First-principles data

When a surface Ga atom (bonded to 3 As, and to Cl of the adsorbate; 0.2 Å below the adsorbate-free surface's top heavy atom) beside reacted Cl2 (split into Cl (on As) and Cl (on Ga)) on bare GaAs(110) (coverage 0.74 per nm²) is calculated with r²SCAN ΔSCF on r²SCAN+rVV10 geometries (remark: its lab check passed, but had no case like this; other products may be lower), the Ga 2p3/2 binding energy shift relative to the substrate peak is 0.14 eV, the initial-state part of BE(Ga 2p3/2) − BE(substrate Ga 2p3/2) is -0.24 eV and the Ga 2p3/2 final-state shift vs. the substrate line is 0.38 eV. When a Ga atom (in C2H5Ga; bonded to C, and to 3 Ir of the surface) of reacted GaEt3 (split into C2H5Ga (on Ir) and 2 × C2H5 (on Ir)) on uncovered (111) face of iridium (coverage 0.98 per nm²) is calculated with r²SCAN ΔSCF on r²SCAN+rVV10 geometries (remark: not checked against measurements; other products may be lower), the ΔBE Ga 2p3/2 + φ (ref. Ga bonded to 3 C in gaseous GaEt3, φ of the adsorbate-free surface) is -1.14 eV, the initial-state part of the Ga 2p3/2 shift (relative to Ga bonded to 3 C in gaseous GaEt3, after adding the adsorbate-free surface's work function) is 1.88 eV and the final-state (screening) part of the Ga 2p3/2 shift (relative to Ga bonded to 3 C in gaseous GaEt3, after adding the adsorbate-free surface's work function) is -3.02 eV. We ran PBEsol ΔSCF on r²SCAN+rVV10 geometries on a Ga atom (in C4H10Ga; bonded to 2 C, and to 2 O of the surface) of the adsorbed product of the step O-H* + GaEt3 → O-GaEt2* + C2H6 on hydroxyl-covered β-Ga2O3(010) slab with 5.8 terminal and 5.8 bridging OH per nm² of surface (coverage 0.73 per nm²) (remark: not checked against measurements; the product may have lower forms) and found that its Ga 2p3/2 core-level binding-energy shift relative to Ga bonded to 3 C in gaseous GaEt3 is -0.85 eV.